Simulation summary

Within DFT-PBEsol, B1 scandium monoantimonide (r2SCAN-relaxed structure) (remark: without dispersion, so weakly bound layers or chains may lie too far apart) is found to have a mean Fermi velocity vF of 6.78 ×10⁵ m/s.
Within DFT-PBEsol, Ga₇Pt₃ (Im-3m, no. 229) (r2SCAN-relaxed structure) is found to have a mean Fermi velocity vF of 8.43 ×10⁵ m/s.